CsRb7Te4 (Pm) by SCAN+rVV10 => formation energy -1.1 eV per atom
Si2CGe (Pmn21), +1.2% uniaxial strain along [010] by GFN1-xTB (tight binding) => density of states within about 0.2 eV of the Fermi level 0.091 states/eV per atom, energy relative to the unstrained cell 1.509 meV/atom, uniaxial stress, positive in tension 2.248 GPa
WMo2Se2Te4 (P3m1), -2% (0001) biaxial strain by rVV10 => computed smallest direct gap 0.753 eV
BaGa4Ge3 (P4/mmm) by PET-OMat-S (machine-learned potential) => elastic constant C44 17.51 GPa, Poisson's ratio (Hill average) 0.354, longitudinal speed of sound in a polycrystal 3.322 km/s, transverse speed of sound in a polycrystal 1.577 km/s, elastic Debye temperature 186.3 K
NiInSn (Ima2) by HSE12s => volume 18 Å³ per atom
AuInSn (Pmn2_1) by MACE-MPA-0 (machine-learned potential) => shear modulus (Hill average) 8.65 GPa, Young's modulus (Hill average) 24.51 GPa, Poisson's ratio (Hill average) 0.417, longitudinal speed of sound in a polycrystal 2.548 km/s, transverse speed of sound in a polycrystal 0.960 km/s, elastic Debye temperature 110.3 K
AlGa3Se6 (P1) by PET-OMAD-S (machine-learned potential) => lowest optical phonon at the zone centre (negative if imaginary) 52.87 cm⁻¹
CaLaAsS (R3m) by PET-OMAD-S (machine-learned potential) => shear modulus (Hill average) 28.35 GPa, Young's modulus (Hill average) 73.70 GPa, elastic constant C11 98.86 GPa, elastic constant C12 43.87 GPa, elastic constant C13 46.86 GPa, elastic constant C33 81.50 GPa